Simulation summary

HSE06 gives HgCdO2 (mercury cadmium oxide) (C2/m, #12) an n-channel DIBL coefficient of 48 mV/V, an electron mobility along the channel of 130 cm²/Vs, a POP scattering rate for electrons in the channel of 50.4 per ps and a NMOS subthreshold slope of 69 mV per decade.